First-principles data

compound; functional; remark; result
CH3CH2CH2* dissociation to CH3CH2CH* + H* at the (110) surface of molybdenum; harmonic transition-state theory on rev-vdW-DF2; this method missed its lab check on barriers; "log10 of the forward rate constant in s⁻¹ (200 °C) 8.3; log10 of the forward rate constant in s⁻¹ (300 °C) 9.1; log10 of the forward rate constant in s⁻¹ (400 °C) 9.7; log10 of the backward rate constant in s⁻¹ (300 °C, per site at unit coverages) 4.8"
reaction RuCl2* + H* → RuCl* + HCl* on the Ru(0001) surface; harmonic transition-state theory on r2SCAN+rVV10//rev-vdW-DF2; "the same calculation in rev-vdW-DF2 missed its lab check on barriers; only an estimate, as no saddle converged"; "log10 of the forward rate constant in s⁻¹ (200 °C, per site at unit coverages) -7.0; log10 of the forward rate constant in s⁻¹ (300 °C, per site at unit coverages) -3.1; log10 of the forward rate constant in s⁻¹ (400 °C, per site at unit coverages) -0.4; log10 of the backward rate constant in s⁻¹ (300 °C, per site at unit coverages) 11.6"